compound & space group & case & expt. & method & remark & result \\
\hline
Ni3Sn & P63/mmc & +2.4% uniaxial strain along [1-100], other dimensions held & - & DFT-LDA & - & density of states within about 0.2 eV of the Fermi level 0.637 states/eV per atom \\
Cu$_2$Ta$_3$ & I4/mmm & in the V$_3$Cu$_2$ lattice & - & r2SCAN meta-GGA & - & density of states within about 0.2 eV of the Fermi level 0.465 states/eV per atom \\
TiCs$_2$Cl$_6$ & P$\bar{3}$m1 & - & TiCs2Cl6 (Fm-3m): formation enthalpy -1797 kJ/mol & r2SCAN meta-GGA & - & formation energy -2.15 eV/atom \\
ordered In$_3$SbSe$_{1.5}$S$_{0.5}$ & Amm2 & - & - & TM & - & density of states within about 0.4 eV of the Fermi level 0.327 states/eV per atom \\
Bi$_2$Ni$_2$LaBa & P$\bar{3}$m1 & - & - & DFT-LDA & - & density of states within about 0.2 eV of the Fermi level 0.783 states/eV per atom \\
WVZr$_4$N$_6$ & C2/m & - & - & AM05 & not the ground state & net magnetic moment 0.14 μB/atom \\
AlGa$_3$N$_2$SbP & Cm & - & - & r2SCAN-L & doubtful: the cell and its end members may not have kept one structure & energy of mixing from Ga3AlN2P2 and Ga3AlN2Sb2 in the Cmm2 structure 82.50 meV/atom \\
HfW4VN6 & P3m1 & - & - & DFT-LDA & not the ground state; doubtful & density of states within about 0.4 eV of the Fermi level 0.599 states/eV per atom \\
LaAl2SiSn & P3m1 & - & - & DFT (PBEsol) & - & elastic constant C33 104.2 GPa; elastic constant C44 33.63 GPa; Drude plasma energy (mean over directions) 3.993 eV; Drude plasma energy (in the basal plane) 4.729 eV; Drude plasma energy (along c) 1.763 eV; resistivity times mean free path, ρλ (mean over directions) 19.22 10⁻¹⁶ Ω m² \\
ordered Sn$_{0.5}$Si$_{0.5}$O$_2$ & I$\bar{4}$ & -3.6% uniaxial deformation along [100] & - & r2SCAN meta-GGA & - & energy relative to the unstrained cell 3.100 meV/atom; uniaxial stress, positive in tension -1.196 GPa \\
Cu$_4$Pt & I4/m & - & - & EAM (force field) & - & volume 11.7 Å³/atom \\
CdCa$_2$SeO$_6$ & R3 & in the Ca$_2$CdTeO$_6$ lattice & - & DFT (PBEsol) & without LO-TO splitting & highest zone-center phonon frequency 612 cm-1 \\